Computed values

When the reaction [C4H7O2]* + Mo(CO)6 → [C4H7O2]Mo(CO)5* + CO at a full inhibitor layer of butanoic acid (bound by nPrCOOH + NH2* → C4H7O2* + NH3; 4.3 per nm²) on amorphous Si3N4 with 4.3 NH2 and 4.3 NH per 100 Å² of surface (supercell area 1.16 nm², p_gas = 10 Pa) is calculated with transition-state theory on HSE06-D3(BJ)//r2SCAN+rVV10 (remark: not checked against measurements; its edge-sharing tetrahedra may be unusually reactive; one patch of a glass that a learned potential made; the slab has a lower form; with estimated vibrations), the log10(r_net / s⁻¹) per site at 150 °C, competing reactions neglected is -11.7, the log10(r_net / s⁻¹) per site at 250 °C, competing reactions neglected is -9.5 and the log10(r_net / s⁻¹) per site at 350 °C, competing reactions neglected is -8.0.
When the band of the rock of CH3 bonded to C (mixed with the C-C stretch of CH3 bonded to C; the higher in wavenumber of 2 such; one mode per cell) at the reacting site after the step Si-H* + Hf(NEtMe)4 → Si-NEtMe* + HfH(NEtMe)3 on dimerized Si(100) slab (2×1 reconstruction, one terminal H per dimer atom) (cell covering 1.2 square nanometres) is calculated with r2SCAN+rVV10 (remark: not checked against measurements; this method's intensities are noisy on Si and Ge, and weak ones by twofold or more; the product may have lower forms), the out-of-plane IR intensity per cell is 0.0 km/mol.
When MoOCl4 adsorbed on a full inhibitor layer of ethanol (bound by EtOH → C2H5O* + ½ H2; 6.7 per nm²), less one molecule per cell, on bare tungsten(110) (cell footprint 1.48 nm²) is calculated with r2SCAN+rVV10 (remark: not checked against measurements; the inhibitors move aside, over an unknown barrier; the reference layer relaxed to a lower form), the adsorption energy for molecular (undissociated) adsorption, negative if favourable is -4.75 eV.
We ran RPBE//rev-vdW-DF2 on the reaction C2H4* → 2 CH2* on Si-terminated hexagonal MoSi2(10-11) (remark: not checked against measurements) and found that its ΔE_rxn (species adsorbed separately) is -0.14 eV.
We ran DLPNO-CCSD(T)/CBS//B3LYP-D4 plus ωB97M-V/SMD solvation on the wet-etch step in which aqueous OH⁻ breaks the Si-Ge bond of the SiGe cluster model Si(GeH3)(OH)2-GeH3 (with 3 extra explicit water molecules and 1 M etchant, via an associative route) (remark: this method missed its lab check; in ωB97M-V/SMD it lies below a neighboring minimum, so is no barrier from that side) and found that its free energy of the second transition state (Si–Ge bond breaking) relative to the isolated reactants at 25 °C is -3.9 kJ mol⁻¹.
We ran rev-vdW-DF2 on RuH(PF2)(PF3)(ads) → RuH(PF2)(ads) + PF3(ads) on Ru(0001) (remark: this method puts whole depositions too far uphill) and found that its ΔE_rxn (species adsorbed separately) is -0.18 eV.
We ran r2SCAN+rVV10 on rescaled rev-vdW-DF2 geometries on Zn in place of one Al atom in the top plane of the Al/Sc-terminated Al3Sc(111) surface (remark: the same calculation in rev-vdW-DF2 missed its lab check on pure metals) and found that its Zn-for-Al substitution energy vs. solid zinc and aluminum is 0.37 eV and its E_segr from a like site at 4.9 Å depth to this site (negative if exothermic) is 0.20 eV.
When the InF3⁻ + CO⁺ ion-pair channel of gas-phase InF3(CO) under electron impact is calculated with r2SCAN-D4//ωB97X-D3(BJ) (remark: not checked against measurements), the thermochemical reaction threshold ΔE(0 K) is 11.78 eV.
We ran r2SCAN+rVV10 on a shorted capacitor of tetragonal (P4mm) PbTiO3 (001) between Pt(001) electrodes (21 cation planes thick, ending in TiO2, fcc Pt strained to fit the film, abrupt single-domain model, planes counted from the interface that the polarization points away from) (remark: not checked against measurements) and found that its average Bader charge of the cations in cation plane 7 is 2.29 e, its average Bader charge of the cations in cation plane 8 is 1.43 e, its average Bader charge of the cations in cation plane 9 is 2.29 e, its average Bader charge of the cations in cation plane 10 is 1.43 e, its average Bader charge of the cations in cation plane 11 is 2.29 e and its average Bader charge of the cations in cation plane 12 is 1.43 e.
We ran HSE06+rVV10 on r2SCAN+rVV10 geometries on free-standing monolayer 1T-PtS2 with one S vacancy in the upper face (2D periodic supercell with 47 atoms) and found that its highest filled level relative to the vacuum (upper face) is -6.51 eV and its lowest empty level relative to the vacuum (upper face) is -4.86 eV.
When NiAl (CsCl prototype), Σ3 (112)[1-10] symmetric tilt grain boundary, Co on Al site (replacing the most tightly squeezed aluminum atom, one solute atom for every 0.80 nm²) is calculated with r2SCAN meta-GGA (remark: not checked against measurements; may not be fully relaxed), the segregation energy from substitutional solution in the NiAl bulk (negative when the solute is bound) is 0.02 eV.
When polar orthorhombic (Pca21) HfO2 with N on 9.38% of the anion sites and compensating vacancies on 4.69% of the O sites (σ = 0, Hf32O55N6 supercell) is calculated with DFT-LDA (remark: not checked against measurements), the ε∞ (mean) is 5.43.
When gaseous Mo(CO)4(N2) (name: tetracarbonyl(dinitrogen)molybdenum) is calculated with ωB97M-V//ωB97X-D3(BJ), the E(cation, optimized) − E(cation, neutral geometry) is -0.30 eV and the negative-ion energy change on relaxing from the neutral's geometry is -0.13 eV.
When amorphous InGaZnO4 (quenching rate = 270 K/ps) with one O atom replaced by N is calculated with DD-PBE0 (remark: a learned potential made the glass; not checked against measurements, and a related check on crystals missed), the SD of the (+1/-1) CTL over sites is 0.30 eV and the standard deviation across defect sites of the +1/-1 thermodynamic transition level measured from the valence band edge is 0.29 eV.
We ran DFT (PBEsol) on Lu-substituted Al0.83Sc0.17N in the rocksalt structure (Lu cation-site fraction 8.33%) (fully relaxed, single Al36Sc8Lu4N48 SQS) (remark: not checked against measurements) and found that its lattice parameter a is 4.201 Å.
We ran ωB97M-V//ωB97X-D3(BJ) on the gas-phase dissociative electron attachment e⁻ + SnCl2(SMe2) → SnCl2⁻ + Me2S (remark: not checked against measurements) and found that its thermochemical reaction threshold ΔE(0 K) is -0.75 eV.
We ran PBE0-D3(BJ)/SMD//B3LYP-D4 on the breaking of the silicon–silicon bond in Si(GeH3)2(OH)-SiH3 (a molecular model of SiGe) by the HF2⁻ ion in water (with 3 extra explicit water molecules and 1 M etchant, via an associative route) (remark: this method missed its lab check; the change with temperature is unreliable) and found that its log10 of the pseudo-first-order Eyring rate constant per bond in s⁻¹ at 80 °C and 1 mol/L etchant is -0.7.
When the reaction Mo((CH3)3CN)2(N(CH3)2)2* → Mo(CH3C(CH2)(CH3)N)((CH3)3CN)(N(CH3)2)2* + H* on Mo(110) precovered with 4.6 O per nm² (1.75 nm² of surface per periodic cell) is calculated with optB88-vdW//rev-vdW-DF2 (remark: the same calculation in rev-vdW-DF2 missed its lab check on clean surfaces' barriers), the activation energy (Ea) relative to the adsorbed reactant state is 1.20 eV, the Ea,app (from the gas-phase reactant) is -2.98 eV and the change in transition-state energy from the clean surface, with both energies relative to the gas is 0.85 eV.
When a hafnium–oxygen divacancy (V_{Hf}–V_{O}) in baddeleyite-type HfO2 (lowest-energy configuration for each charge state) is calculated with r2SCAN meta-GGA (remark: not checked against measurements), the minimum eigenvalue of the elastic dipole tensor P(q = -2), electron chemical potential at the VBM (positive for a defect that expands the host) is 1.1 eV, the middle eigenvalue of the elastic dipole tensor, charge state -2, EF at the valence band maximum (positive for lattice expansion) is 3.1 eV and the maximum principal elastic dipole, charge -2, EF − E_VBM = 0 (positive for expansion) is 10.8 eV.
We ran r2SCAN meta-GGA on one Cl atom captured by the C monovacancy in cubic CTa (space group #225) (Cl coordinated by 6 Ta and 12 C) (remark: rough, from a coarse k-mesh) and found that its relaxation volume ΔV_rel is 11.8 Å³.
We ran HSE06 on r2SCAN geometries on a Ga atom (neighbours O at 1.88, 1.89, 1.92, 2.02 and 2.30 Å; H at 1.90 Å; nearest metal Zn at 2.84 Å; 1.9 Å from the defect) at an O vacancy holding one H (charge 0; as H on metal; the missing O was bonded to 3 Ga; nearest metals Ga at 1.8 Å, Ga at 2.0 Å, Ga at 2.1 Å, Ga at 3.2 Å and Ga at 3.4 Å) in amorphous Ga-Zn oxide (Ga:Zn = 5:1) (remark: not checked against measurements; a learned potential made the glass; it may ionize in a larger cell; this method's Ga and In couplings were 30 to 70% too small in two measured radicals; the isotropic part lacks core polarization; this form is never the stable one in HSE06) and found that its a_iso for ⁶⁹Ga is 108 MHz, its smallest-magnitude principal value of the ⁶⁹Ga hyperfine tensor is 103 MHz, its principal ⁶⁹Ga HFCC (middle in magnitude) is 104 MHz and its ⁶⁹Ga hyperfine principal value (largest in magnitude) is 118 MHz.
When an O atom (bonded to 2 In and 1 Ga at 1.85 to 2.23 Å) in amorphous In-Ga-Zn-O (In:Ga:Zn = 10:1:1) (defect-free quenched configuration #3) is calculated with LAK on r2SCAN geometries (remark: such values missed their lab check; a learned potential made the glass), the ¹⁷O QCC (C_Q) is 3.40 MHz.
We ran optB88-vdW//rev-vdW-DF2 on the reaction Co(EtCp)2(g) + 2 SiH2I2(g) → CoSi2(s) + 2 cyclo[C(CHCH3)CHCHCHCH](g) + H2(g) + 4 HI(g) (remark: this method missed its lab check, putting depositions too far uphill) and found that its ZPE-uncorrected reaction energy (electronic energies only) is 3.20 eV, its Gibbs reaction energy at 200 °C, all gases at 1 bar each is 0.22 eV, its Gibbs reaction energy at 300 °C, all gases at 1 bar each is -0.30 eV and its Gibbs reaction energy at 400 °C, all gases at 1 bar each is -0.83 eV.
We ran transition-state theory on rev-vdW-DF2//r2SCAN+rVV10 on the etch step (*O)2HfF2 + H2O(g) → (*O)HfF2(OH) + *OH (H2O breaking the Hf-O back bond; once the site has reacted with 1 HF; Hf in place of the reacting Si atom; the site also has a dative bond to *OH) on low-cristobalite SiO2(101) carrying 4.9 single silanol (≡Si–OH) sites per nm² (computational cell spanning 1.63 nm² in the surface plane) (remark: r2SCAN+rVV10 missed its lab check on barriers) and found that its log₁₀ of the barrier-crossing rate (s⁻¹ per free site) from the gas phase at 250 °C and 1 Torr is 1.3, its log₁₀ of the barrier-crossing rate (s⁻¹ per free site) from the gas phase at 600 °C and 1 Torr is 1.7, its log10 of the forward rate constant (s⁻¹) at 25 °C, starting from the adsorbed reactant is -2.4, its log10 of the forward rate constant (s⁻¹) at 250 °C, starting from the adsorbed reactant is 3.9 and its log10 of the forward rate constant (s⁻¹) at 600 °C, starting from the adsorbed reactant is 7.3.